Simulation summary

Compound; System; Functional; Remark; Closest C···Hf contact, C of the molecule to Hf of the surface [Å]; net Bader charge of the adsorbed molecule [e]
amorphous HfO2 with 6.7 OH per nm²; 3-hexyne adsorbed, 1.19 nm² cell; r²SCAN+rVV10; one patch of a glass that a learned potential made; 2.91; 0.02